DFT results

Q: What does r2SCAN+D3(BJ)-ATM give for the Ti3InS6 (11-20) surface [R-3] (11.6 Å film)?
A: The work function is 5.16 eV.

Task: estimate the GGA-PBEsol result for the TiCoNiZn (110) surface [F-43m] (10.2 Å film).
Answer: work function 4.55 eV

Experimentally, InAs (phase not stated) has a work function of 4.5 eV (2e+17 carriers per cm³, 4 K, electron field emission).
Task: estimate the r2SCAN+SOC result for the rock-salt indium arsenide (001) surface [Fm-3m] (11.3 Å film).
Answer: work function 4.66 eV

Q: What does GGA-PBEsol give for the MgLaSn (100) surface [I4/mmm] (6.8 Å film)?
A: The work function is 3.33 eV.